Compound & Case & Method & Remark & Result \\
\hline
substitutionally Al-doped w-CdSe (P6₃mc), Al_Cd at 2.78% site fraction of the Cd sublattice, 4.9×10²⁰ cm⁻³ & without spin-orbit coupling, r2SCAN+rVV10 cell size and shape kept as before doping, periodically spaced neutral dopants & TASK on r²SCAN geometries & the same calculation in HSE06 missed its lab check & rise of the absorption edge (undoped host with as many electrons in rigid bands) 1.101 eV; optical effective mass (undoped host with as many electrons in rigid bands) 0.341 m_e; unscreened plasma energy (undoped host with as many electrons in rigid bands) 1.41 eV \\
2H-MoTe2 (P63/mmc) with Ta on 4.17% of the Mo sites (5.4×10²⁰ cm⁻³) & bulk layered crystal, periodic array of neutral dopants, at the undoped r2SCAN+rVV10 lattice, no spin-orbit coupling & TASK on r²SCAN+rVV10 geometries & the same calculation in HSE06 missed its lab check; the sampled k-points may miss some valleys & rise of the absorption edge (undoped host with as many holes in jellium) 0.103 eV; optical effective mass (undoped host with as many holes in jellium) 1.13 m_e; unscreened plasma energy (undoped host with as many holes in jellium) 0.812 eV \\
GaAlAs$_2$ (P-4m2) doped with sulfur to 6.8×10²⁰ cm⁻³ (3.12% of the arsenic sites) & ordered alloy, neutral dopants in a periodic supercell, undoped r2SCAN lattice parameters, without SOC & LAK on r²SCAN geometries & the same calculation in HSE06 missed its lab check; the sampled k-points may miss some valleys & rise of the absorption edge (undoped host with as many electrons in jellium) 0.248 eV; optical effective mass (undoped host with as many electrons in jellium) 0.354 m_e; unscreened plasma energy (undoped host with as many electrons in jellium) 1.63 eV \\
GaAlAs$_2$ (P-4m2) doped with zinc to 6.8×10²⁰ cm⁻³ (6.25% of the gallium sites) & ordered alloy, neutral dopants in a periodic supercell, undoped r2SCAN lattice parameters, without SOC & HSE06 on r²SCAN geometries & this method missed its lab check & rise of the absorption edge 0.243 eV; optical effective mass of the holes 0.473 m_e; unscreened plasma energy 1.41 eV \\
ZnTe (F-43m) with N on 1.56% of the Te sites (2.8×10²⁰ cm⁻³) & periodic array of neutral dopants, at the undoped r2SCAN+rVV10 lattice, no spin-orbit coupling & DFT-r2SCAN & the same calculation in HSE06 missed its lab check & rise of the absorption edge -0.132 eV; optical effective mass of the holes 0.528 m_e; unscreened plasma energy 0.852 eV \\
GaAlAs$_2$ (P-4m2) doped with zinc to 6.8×10²⁰ cm⁻³ (6.25% of the aluminum sites) & ordered alloy, neutral dopants in a periodic supercell, undoped r2SCAN lattice parameters, without SOC & DFT-r2SCAN & the same calculation in HSE06 missed its lab check & rise of the absorption edge (undoped host with as many holes in rigid bands) 0.266 eV; optical effective mass (undoped host with as many holes in rigid bands) 0.484 m_e; unscreened plasma energy (undoped host with as many holes in rigid bands) 1.40 eV \\
rutile GeO2 (P42/mnm) with Ta on 2.08% of the Ge sites (7.5×10²⁰ cm⁻³) & periodic array of neutral dopants, at the undoped r2SCAN lattice, no spin-orbit coupling & DFT-r2SCAN & the same calculation in HSE06 missed its lab check; dopant states pin the Fermi level, so the carrier count is an estimate & rise of the absorption edge (undoped host with as many electrons in rigid bands) 0.495 eV; optical effective mass (undoped host with as many electrons in rigid bands) 0.327 m_e; unscreened plasma energy (undoped host with as many electrons in rigid bands) 0.922 eV \\
F-43m InSb host with silicon incorporated at 3.12% of the indium lattice positions (4.5×10²⁰ cm⁻³) & without spin-orbit coupling, r2SCAN+rVV10 cell size and shape kept as before doping, periodically spaced neutral dopants & LAK on r²SCAN geometries & the same calculation in HSE06 missed its lab check & rise of the absorption edge (undoped host with as many electrons in rigid bands) 0.936 eV; optical effective mass (undoped host with as many electrons in rigid bands) 0.185 m_e; unscreened plasma energy (undoped host with as many electrons in rigid bands) 1.83 eV \\
F-43m ZnTe host with arsenic incorporated at 1.56% of the tellurium lattice positions (2.8×10²⁰ cm⁻³) & without spin-orbit coupling, r2SCAN+rVV10 cell size and shape kept as before doping, periodically spaced neutral dopants & LAK on r²SCAN geometries & the same calculation in HSE06 missed its lab check & rise of the absorption edge (undoped host with as many holes in rigid bands) 0.192 eV; optical effective mass (undoped host with as many holes in rigid bands) 0.517 m_e; unscreened plasma energy (undoped host with as many holes in rigid bands) 0.861 eV \\
hexagonal ZnO (P63mc) in which I substitutes for 1.39% of the O (dopant concentration 5.9×10²⁰ cm⁻³) & periodic dopants in charge state q = 0, undoped lattice parameters from r2SCAN, w/o SOC & LAK on r²SCAN geometries & the same calculation in HSE06 missed its lab check & rise of the absorption edge (undoped host with as many electrons in rigid bands) 0.923 eV; optical effective mass (undoped host with as many electrons in rigid bands) 0.398 m_e; unscreened plasma energy (undoped host with as many electrons in rigid bands) 1.43 eV \\
substitutionally In-doped w-CdSe (P6₃mc), In_Cd at 1.39% site fraction of the Cd sublattice, 2.4×10²⁰ cm⁻³ & without spin-orbit coupling, r2SCAN+rVV10 cell size and shape kept as before doping, periodically spaced neutral dopants & LAK on r²SCAN geometries & the same calculation in HSE06 missed its lab check & rise of the absorption edge (undoped host with as many electrons in rigid bands) 0.829 eV; optical effective mass (undoped host with as many electrons in rigid bands) 0.269 m_e; unscreened plasma energy (undoped host with as many electrons in rigid bands) 1.12 eV \\
F-43m InP host with calcium incorporated at 1.56% of the indium lattice positions (3.1×10²⁰ cm⁻³) & without spin-orbit coupling, r2SCAN+rVV10 cell size and shape kept as before doping, periodically spaced neutral dopants & LAK on r²SCAN geometries & the same calculation in HSE06 missed its lab check & rise of the absorption edge (undoped host with as many holes in rigid bands) 0.209 eV; optical effective mass (undoped host with as many holes in rigid bands) 0.537 m_e; unscreened plasma energy (undoped host with as many holes in rigid bands) 0.887 eV \\
F-43m InSb host with tin incorporated at 1.56% of the indium lattice positions (2.3×10²⁰ cm⁻³) & without spin-orbit coupling, r2SCAN+rVV10 cell size and shape kept as before doping, periodically spaced neutral dopants & LAK on r²SCAN geometries & the same calculation in HSE06 missed its lab check; the sampled k-points may miss some valleys & rise of the absorption edge (undoped host with as many electrons in jellium) 0.806 eV; optical effective mass (undoped host with as many electrons in jellium) 0.165 m_e; unscreened plasma energy (undoped host with as many electrons in jellium) 1.37 eV \\
GaAlAs2 (P-4m2) with C on 1.56% of the As sites (3.4×10²⁰ cm⁻³) & ordered alloy, periodic array of neutral dopants, at the undoped r2SCAN lattice, no spin-orbit coupling & LAK on r²SCAN geometries & the same calculation in HSE06 missed its lab check & rise of the absorption edge (undoped host with as many holes in rigid bands) 0.153 eV; optical effective mass (undoped host with as many holes in rigid bands) 0.483 m_e; unscreened plasma energy (undoped host with as many holes in rigid bands) 0.988 eV \\
O-substituted AlN (P63mc, N-site dopant fraction 2.78%, dopant concentration 1.3×10²¹ cm⁻³) & periodic dopants in charge state q = 0, undoped lattice parameters from r2SCAN, w/o SOC & HSE06 on r²SCAN geometries & this method missed its lab check & rise of the absorption edge (undoped host with as many electrons in rigid bands) 0.921 eV; optical effective mass (undoped host with as many electrons in rigid bands) 0.478 m_e; unscreened plasma energy (undoped host with as many electrons in rigid bands) 1.96 eV \\
GaAlAs$_2$ (P-4m2) containing 1.4×10²¹ Se atoms/cm³ in place of 6.25% of the As atoms & ordered alloy, neutral dopants in a periodic supercell, undoped r2SCAN lattice parameters, without SOC & LAK on r²SCAN geometries & the same calculation in HSE06 missed its lab check & rise of the absorption edge (undoped host with as many electrons in rigid bands) 0.372 eV; optical effective mass (undoped host with as many electrons in rigid bands) 0.386 m_e; unscreened plasma energy (undoped host with as many electrons in rigid bands) 2.21 eV \\
GaAs (F-43m) with 6.25% of the Ga atoms replaced by Ca (1.4×10²¹ cm⁻³) & periodic dopants in charge state q = 0, undoped lattice parameters from r2SCAN, w/o SOC & TASK on r²SCAN geometries & the same calculation in HSE06 missed its lab check & rise of the absorption edge (undoped host with as many holes in rigid bands) 0.637 eV; optical effective mass (undoped host with as many holes in rigid bands) 0.425 m_e; unscreened plasma energy (undoped host with as many holes in rigid bands) 2.11 eV \\
Ta-doped InGaZnO$_4$ (R3m, 4% of Ga sites, 4.9×10²⁰ cm⁻³) & crystalline, Ga and Zn in distinct layers, ordered neutral dopants, lattice constants fixed at pristine r2SCAN values, SOC neglected & TASK on r²SCAN geometries & the same calculation in HSE06 missed its lab check & rise of the absorption edge (undoped host with as many electrons in rigid bands) 1.058 eV; optical effective mass (undoped host with as many electrons in rigid bands) 0.424 m_e; unscreened plasma energy (undoped host with as many electrons in rigid bands) 1.79 eV \\
InSb (F-43m) with Hg on 3.12% of the In sites (4.5×10²⁰ cm⁻³) & periodic array of neutral dopants, at the undoped r2SCAN+rVV10 lattice, no spin-orbit coupling & TASK on r²SCAN geometries & the same calculation in HSE06 missed its lab check & rise of the absorption edge (undoped host with as many holes in rigid bands) 0.407 eV; optical effective mass (undoped host with as many holes in rigid bands) 0.362 m_e; unscreened plasma energy (undoped host with as many holes in rigid bands) 1.31 eV \\
ZnTe (F-43m) with 6.25% of the Zn atoms replaced by Li (1.1×10²¹ cm⁻³) & without spin-orbit coupling, r2SCAN+rVV10 cell size and shape kept as before doping, periodically spaced neutral dopants & HSE06 on r²SCAN geometries & this method missed its lab check & rise of the absorption edge 0.519 eV; optical effective mass of the holes 0.556 m_e; unscreened plasma energy 1.66 eV \\
R3m-phase InGaZnO$_4$ doped on the Zn site at Lu/(Lu + Zn) = 11.1 at.% (1.4×10²¹ Lu atoms/cm³) & crystalline, Ga and Zn in distinct layers, ordered neutral dopants, lattice constants fixed at pristine r2SCAN values, SOC neglected & TASK on r²SCAN geometries & the same calculation in HSE06 missed its lab check & rise of the absorption edge (undoped host with as many electrons in rigid bands) 1.265 eV; optical effective mass (undoped host with as many electrons in rigid bands) 0.476 m_e; unscreened plasma energy (undoped host with as many electrons in rigid bands) 1.99 eV \\